Simulation summary

Calculations on the (001) surface of CrB in Cmcm (7.3 Å film) with PBE (remark: doubtful) yield a density of states within about 0.2 eV of the Fermi energy of 1.017 states/eV per atom.
Calculations on the (010) facet of beta-ZrSi (19.9 Å slab) with PBEsol yield a density of states within about 0.2 eV of the Fermi energy of 0.577 states/eV per atom.
With PBE, we obtain for the (110) facet of fluorite-type CoSi2 in #225 (3.8 Å slab) a density of states within about 0.2 eV of the Fermi energy of 0.641 states/eV per atom.
Calculations on a free-standing 2D crystal of HfZrNbTe6 in #8 (number of layers: 2) with PBE yield a density of states within about 0.2 eV of the Fermi energy of 0.534 states/eV per atom.
Calculations on YVS6 in #6 with r2SCAN yield a density of states within about 0.2 eV of the Fermi energy of 0.273 states/eV per atom.
With PBEsol, we obtain for the (001) facet of Zr2N in #136 (6.6 Å slab) a density of states within about 0.2 eV of the Fermi energy of 0.931 states/eV per atom.
Calculations on Ba3LaAs2 in #71 with r2SCAN yield a density of states within about 0.2 eV of the Fermi energy of 0.774 states/eV per atom.
With PBE, we obtain for the (010) facet of ordered PtGe0.5Si0.5 in #26 (18.2 Å slab) a density of states within about 0.2 eV of the Fermi energy of 0.385 states/eV per atom.